HoCuPb (P6_3mc), p-type transport by HSE06 -> thermoelectric power at 900 K and a carrier density of 1e+18 cm⁻³ -26 uV/K, thermoelectric power at 900 K and a carrier density of 1e+19 cm⁻³ -26 uV/K, thermoelectric power at 900 K and a carrier density of 1e+20 cm⁻³ -25 uV/K, thermoelectric power at 900 K and a carrier density of 1e+21 cm⁻³ 5 uV/K
Cu2GaBSe4 (I-4), T/K = 300 by r2SCAN -> a-axis lattice thermal conductivity of a single 100 nm grain 2.6 W m⁻¹ K⁻¹, lattice thermal conductivity κ_L of an individual 100 nm crystallite along the b axis 2.6 W m⁻¹ K⁻¹, c-axis lattice thermal conductivity of a single 100 nm grain 2.5 W m⁻¹ K⁻¹
YInSe3 (R3m) by r2SCAN+rVV10 and r2SCAN -> average LO phonon energy 24 meV
Mn4Al13Si4 (F-43m) by r2SCAN -> phonon free energy at 50 K 48 meV per atom, phonon free energy at 100 K 47 meV per atom, phonon free energy at 200 K 36 meV per atom, phonon free energy at 298 K 17 meV per atom, phonon free energy at 600 K -83 meV per atom, phonon free energy at 1000 K -273 meV per atom
Bi2MgHfO6 (P2_1/c) by r2SCAN -> mean onsite force constant of the bismuth atoms 179 N/m, mean onsite force constant of the magnesium atoms 135 N/m, mean onsite force constant of the hafnium atoms 333 N/m, mean onsite force constant of the oxygen atoms 149 N/m
MgO, T/K = 600 by r2SCAN -> force from third-order IFCs as % of that from second-order IFCs at classical thermal displacements 17, 100 × τ_4ph⁻¹/τ_total⁻¹ for heat-carrying modes 20, wave-like tunneling share of κ_L in percent 1
SrGaSn (P63/mmc) by PBEsol+SOC -> resistivity ρ at 300 K 56.0 uOhm cm
NbO2 (P2_1/c), conduction electrons by r2SCAN+SOC (remark: The undoped crystal's own electrons and holes change the coefficient by 10 μV/K or more up to 10¹⁸ per cm³ at 300 K, up to 10²⁰ at 600 K and up to 10²⁰ at 900 K, and the second set's often at heavier doping and lower temperature too. Those values hang on the gap, and on giving electrons and holes the same relaxation time. r2SCAN usually makes a gap too narrow. HSE06 gives these bands a gap of 0.99 eV) -> thermoelectric power at 900 K and a carrier density of 1e+18 cm⁻³ -149 uV/K, thermoelectric power at 900 K and a carrier density of 1e+19 cm⁻³ -154 uV/K, thermoelectric power at 900 K and a carrier density of 1e+20 cm⁻³ -191 uV/K, thermoelectric power at 900 K and a carrier density of 1e+21 cm⁻³ -172 uV/K
Mn2CrO4 (C2/c) by r2SCAN+U and HSE06 -> frequency of the most intense IR-active phonon 478 cm-1, IR intensity of the most intense mode 838 km/mol, sum of IR intensities 4549 km/mol, frequency of the highest polar LO mode 715 cm-1
SrGaSbO (P63mc) by r2SCAN+SOC -> undoped conductivity σ along lattice vector a divided by scattering time τ at 600 K 0.00014 ×10¹⁸ per Ω m s, undoped conductivity σ along lattice vector a divided by scattering time τ at 900 K 0.012 ×10¹⁸ per Ω m s, intrinsic σ/τ along c at 600 K 6e-06 ×10¹⁸ per Ω m s, intrinsic σ/τ along c at 900 K 0.00041 ×10¹⁸ per Ω m s
TiNb3Ir4 (P4/mmm) by PBEsol+SOC -> electron–phonon mass-enhancement parameter λ 0.97, Σλ_ν/λ for the three lowest phonon branches (ν = 1–3) 51 %, superconducting transition temperature 5.9 K, anisotropic T_c 6.7 K, T_c^McMillan 6.3 K, T_c^AD 6.7 K
ZrP2O6F2 (P-3m1), conduction electrons by r2SCAN+SOC -> thermoelectric power at 300 K and a carrier density of 1e+18 cm⁻³ -574 uV/K, thermoelectric power at 300 K and a carrier density of 1e+19 cm⁻³ -377 uV/K, thermoelectric power at 300 K and a carrier density of 1e+20 cm⁻³ -190 uV/K, thermoelectric power at 300 K and a carrier density of 1e+21 cm⁻³ -42 uV/K
Cu2SiO3 (Cmc2_1), conduction electrons by r2SCAN+SOC -> thermoelectric power at 600 K and a carrier density of 1e+18 cm⁻³ -557 uV/K, thermoelectric power at 600 K and a carrier density of 1e+19 cm⁻³ -360 uV/K, thermoelectric power at 600 K and a carrier density of 1e+20 cm⁻³ -175 uV/K, thermoelectric power at 600 K and a carrier density of 1e+21 cm⁻³ -52 uV/K
Ca3AsP (P2_1/c) by r2SCAN+rVV10 -> √⟨u²⟩ per Cartesian component for Ca at 0 K 0.054 Å, √⟨u²⟩ per Cartesian component for As at 0 K 0.045 Å, √⟨u²⟩ per Cartesian component for P at 0 K 0.054 Å
AlTaS4 (P2/m) by HSE06+SOC -> equilibrium electron-hole pair density of the undoped crystal at 300 K 3.2e+14 per cm³, equilibrium electron-hole pair density of the undoped crystal at 600 K 2.9e+17 per cm³, equilibrium electron-hole pair density of the undoped crystal at 900 K 3.9e+18 per cm³
Mg3PtO2(BO3)2 (C2/m) by r2SCAN -> total (electronic + ionic) dielectric constant 8.0
Ag2Cu2O3 (I4_1/amd) by r2SCAN and PBEsol+U -> frequency of the highest polar LO mode 652 cm-1
Ca2TaWO6 (R3) by r2SCAN+U -> phonon free energy at 50 K 61 meV per atom, phonon free energy at 100 K 59 meV per atom, phonon free energy at 200 K 48 meV per atom, phonon free energy at 298 K 30 meV per atom, phonon free energy at 600 K -64 meV per atom, phonon free energy at 1000 K -244 meV per atom
K2Cd2O3 (P2_1/c), T/K = 300 by r2SCAN -> wavenumber below which modes carry 50% of the heat in a polycrystal with 100 nm grains 80 cm-1, wavenumber below which modes carry 90% of the heat in a polycrystal with 100 nm grains 369 cm-1
CeSiBO5 (P31) by r2SCAN+U -> √⟨u²⟩ per Cartesian component for Ce at 0 K 0.032 Å, √⟨u²⟩ per Cartesian component for Si at 0 K 0.040 Å, √⟨u²⟩ per Cartesian component for B at 0 K 0.050 Å, √⟨u²⟩ per Cartesian component for O at 0 K 0.055 Å
Li2B4O7 (I41cd) by r2SCAN -> phonon free energy at 50 K 120 meV per atom, phonon free energy at 100 K 120 meV per atom, phonon free energy at 200 K 115 meV per atom, phonon free energy at 298 K 107 meV per atom, phonon free energy at 600 K 54 meV per atom, phonon free energy at 1000 K -63 meV per atom
AgFeV2O7 (P-1) by r2SCAN+U -> isochoric specific heat capacity (298 K) 0.549 J g⁻¹ K⁻¹
Mg3Se2S (Cc), conduction electrons by r2SCAN+SOC -> thermoelectric power at 300 K and a carrier density of 1e+18 cm⁻³ -309 uV/K, thermoelectric power at 300 K and a carrier density of 1e+19 cm⁻³ -132 uV/K, thermoelectric power at 300 K and a carrier density of 1e+20 cm⁻³ -37 uV/K
Ruddlesden-Popper Ba3Zr2S7 (P4_2/mnm) by r2SCAN+rVV10 -> square root of the c-axis mean-square displacement (MSD) of Ba at 298 K 0.106 Å, rms vibrational amplitude of barium in a direction perpendicular to c at 298 K 0.140 Å, square root of the c-axis mean-square displacement (MSD) of Zr at 298 K 0.103 Å, rms vibrational amplitude of zirconium in a direction perpendicular to c at 298 K 0.085 Å, square root of the c-axis mean-square displacement (MSD) of S at 298 K 0.133 Å, rms vibrational amplitude of sulfur in a direction perpendicular to c at 298 K 0.135 Å